Q: What does r²SCAN give for Sr6Ca2La [No. 2]?
A: The net magnetization is 0.03 Bohr magnetons per atom.

Task: estimate the r2SCAN+rVV10 result for CsCl-type lanthanum arsenide.
Answer: colour parameter L* 70, color coordinate a* -3, CIELAB b* -12 and metric chroma C*ab 12

Task: estimate the r²SCAN result for YHf2Sn [No. 63].
Answer: n(Sn 5p) per atom summed over filled states 3.3 and EF-referenced center of mass of the occupied Sn 5p partial DOS -2.18 eV

Q: What does r2SCAN+rVV10 give for K2NaInSb2 [No. 64]?
A: The B/G ratio is 1.71, the longitudinal sound velocity is 3.26 km/s, the transverse wave speed cT is 1.87 km/s, the mean sound velocity vm is 2.08 km/s, the characteristic Debye temperature Θ is 192 K and the κph,min is 0.38 W/m-K.